N at the Cu(111)/α-Al2O3(0001) coincidence interface with Al-terminated α-Al2O3, most stable site, solute coverage 1 atom per 0.72 nm², 13:4 coincidence cell, 13.9° rotation, Al2O3 strained -4.2% and -4.2% by r²SCAN (remark: an idealized interface, with no sites tried inside the Al2O3) → nearest Al neighbor distance of the N solute 1.82 Å, nearest Cu neighbor distance of the N solute 1.87 Å, Bader charge of the N solute -1.48 e, V_Vor(N solute) 9.6 Å^3